{"formula": "β-Ga2O3 (C2/m) with Ta on 4.17% of the Ga sites (1.6×10²¹ cm⁻³)", "case": "periodic array of neutral dopants, site beside 6 O, at the undoped r2SCAN lattice, site symmetry m, no spin-orbit coupling", "xc": "LAK on r²SCAN geometries", "remark": "not checked against measurements", "mean position of the minority-spin Ta d resonance in the conduction band with respect to the valence band top [eV]": 5.56, "minority-spin Ta d conduction-band level bottom above the VBM [eV]": 5.25, "E_top of the minority-spin Ta d conduction-band level − E_VBM [eV]": 5.91, "occupied fraction of the Ta d-derived minority-spin level inside the conduction band [%]": 0.0, "Ta-projected weight of the minority-spin Ta d level within the conduction band [%]": 64}